PbSiGe2 [P-4m2] | PBE (remark: without LO-TO splitting) | highest optical phonon frequency at Γ 336 cm^-1
Lu4ScGaAl2O12 [R3], +2.4% uniaxial strain along [1-100] | r2SCAN+rVV10 | strain energy Es 4.753 meV per atom | uniaxial stress σ (positive in tension) 5.531 GPa
SnAg2Au [Pmm2] | PET-OMAD-S (machine-learned potential) | mean atomic volume 18.8 Å³ per atom
Zr2N2O [C2/m] | SevenNet-l3i5 (machine-learned potential) | mean atomic volume 12.5 Å³ per atom
wurtzite indium monoarsenide [P63mc], -1% (0001) biaxial strain | PBEsol | a-axis lattice constant 4.256 Å | lattice constant c 7.103 Å | D_calc 5.657 g/cm3 | mean nearest-neighbour distance 2.621 Å | shortest bond length from In to its first coordination sphere 2.621 Å | d_max from In to its first coordination shell 2.639 Å; vs measured: unstrained InAs (wurtzite, P63mc): a = 4.274 Å; unstrained InAs (zincblende, F-43m): density 5.667 g/cm³
Nb3TaP4 [R-3m] | r2SCAN+SOC | density of states within about 0.2 eV of the Fermi energy 0.722 states/eV per atom
NiIrCoRuSi8 [Pmm2] | r2SCAN (remark: doubtful: it includes the strain energy of another functional's geometry) | E_form -0.41 eV/atom
LiSi2 [P-3m1] | WC | lowest optical phonon frequency at Γ (imaginary shown as negative) 204.6 cm^-1
Ti2Hf2C3N [R-3m] | PET-OMAD-S (machine-learned potential) | C44 192.7 GPa
PtFe [Pm-3m], on the lattice of MnFe | BLYP | density of states within about 0.2 eV of the Fermi energy 1.270 states/eV per atom | average band velocity magnitude at EF 3.588 10⁵ m/s | electron spin polarization in an energy window around EF -60.79 % | largest single-site spin moment (m_max) 2.637 μ_B; vs measured: unstrained PtFe (CuAuI type, P4/mmm): ordered moment 2.8 μB (for Fe, 300 K, atomically ordered)
Al6ZnAgHf4 [C2/m] | MACE-MPA-0 (machine-learned potential) | mean atomic volume 17.4 Å³ per atom
NaCl-type thallium monobromide, constrained to the TlCl lattice | AM05 | bulk elastic modulus 36 GPa; vs measured: unstrained TlBr (Pm-3m): bulk modulus 22.4 GPa (adiabatic)